formula & symmetry & case & theory & remark & E_vac − EF [eV] \\
\hline
Sr4In2Ga & R-3m & (10-11) face, 14.3 Å thick film & DFT (PBEsol) & - & 2.88 \\
MoRuGe & P-6m2 & (11-20) face, 10.5 Å thick film & DFT (PBEsol) & - & 4.75 \\
Ti5Ru6Al & Immm & (001) face, 6.4 Å thick film & r2SCAN+SOC & - & 4.78 \\
LaY5Bi6 & C2/m & (010) face, 6.7 Å thick film & DFT (r2SCAN) & - & 3.88 \\
Nb2TiC3 & C2/m & (010) surface, 14.0 Å film & hybrid DFT (HSE06) & - & 3.72 \\
GdPdAl & - & (10-10) thin film, t ≈ 12 Å, outermost Gd atoms replaced with Lu & DFT (r2SCAN) & - & 3.28 \\
Hf4CuGa & P4/mcc & (101) face, 8.1 Å thick film & hybrid DFT (HSE06) & - & 3.66 \\
Ti2Pt3 & Cmcm & (001) face, 9.2 Å thick film & DFT (PBEsol) & - & 4.62 \\
Rh2ZnIn5 & P4_2/m & (001) face, 10.7 Å thick film & HSE03 & - & 4.27 \\
LaIrSbO6 & P312 & (11-20) face, 10.6 Å thick film & DFT (PBEsol) & - & 5.39 \\
Mo2SeTe3 & Pm & sheet, 2 layers & rVV10 & doubtful & 4.57 \\
FePd2Cu & I4/mmm & (100) face, 9.7 Å thick film & DFT (PBEsol) & - & 4.83 \\
YMn6Ge6 & P6/mmm & (10-11) face, 7.7 Å thick film & DFT (r2SCAN) & - & 4.40 \\
TiV2C & Cmcm & (010) face, 4.3 Å thick film & DFT (PBEsol) & - & 4.00 \\
Nb8Au & I4/mmm & (100) face, 4.8 Å thick film & DFT (PBEsol) & - & 3.71 \\
YFe2GeP & I4mm & (100) face, 7.7 Å thick film & DFT (PBEsol) & - & 4.28 \\
Y2NiZn & - & (110) film, about 10 Å thick, with Cu for the outermost Y & DFT (PBEsol) & - & 4.18 \\
Ta6Nb5 & C2/m & (100) face, 17.6 Å thick film & vdW-DF2 & - & 3.98 \\
BaMg2AgZn & I4mm & (100) face, 9.1 Å thick film & DFT (PBEsol) & - & 3.19 \\
MgNiN & P4/mmm & (110) face, 6.6 Å thick film & DFT-LDA & - & 4.26 \\
BaSr4Ca8 & C2/m & (110) face, 15.5 Å thick film & r2SCAN+SOC & - & 2.67 \\
La2PtPd & - & (11-20) film, about 8 Å thick ({110} on the underlying cubic axes), with Y for the outermost La & DFT (PBEsol) & - & 3.71 \\
PtGeSb & P21/c & (010) surface, 9.7 Å film & hybrid DFT (HSE06) & - & 4.85 \\
Ge3Te4 & C2/m & (010) face, 9.9 Å thick film & DFT (PBEsol) & doubtful: the cells may differ in a second way, such as a distortion that only some of them made, so their differences needn't come from the stated change & 4.61 \\